{"compound": "Hf2Zr2Se3STe4", "system": "sheet", "method": "PET-MAD-S 1.6 (machine-learned potential)", "mixing energy relative to isostructural HfZrSe₂Te₂ and HfZrS₂Te₂ sheets [meV/atom]": 0.176}